First-principles data

* buetschliite (K2Ca(CO3)2): r2SCAN magnetic moment 0.00 μB per atom
* PdPb2 (Fm-3m): r2SCAN calculated band gap 0.00 eV; vs experiment: PdPb2 (C16, I4/mcm): band gap = 0 eV (a metal, no gap)
* RbF3 (Cmcm, orthorhombic): r²SCAN+rVV10 density 3.66 g/cm³, cohesive energy 2.47 eV/atom
* PtTe (R-3m, rhombohedral): r2SCAN magnetic moment 0.00 μB per atom
* Rb2Pt3S4 (Fmmm, orthorhombic), temperature: 300: Boltzmann equation in PET-MAD, on a structure that the potential relaxed and DFT didn't share of the lattice thermal conductivity that is tunnelling between modes at 300 K by the Boltzmann equation in a learned potential 5 %, share of the heat-carrying phonons' scattering that is by four-phonon collisions at 300 K by the Boltzmann equation in a learned potential 14 %, free path beyond which half of the heat is carried at 300 K by the Boltzmann equation in a learned potential 10.6 nm
* Rh2HgBi3 (Fmm2, orthorhombic): PBEsol with the coupling to phonons Sommerfeld coefficient γ 9.37 mJ/(mol K²)
* silver(I) perrhenate (I41/a, tetragonal): r²SCAN, of the electrons alone refractive index 2.069, birefringence 0.003
* BeSiAs2 (P-4m2, tetragonal): r2SCAN density 4.11 g/cm³, energy above competing phases 7 meV/atom, cohesive energy 3.84 eV/atom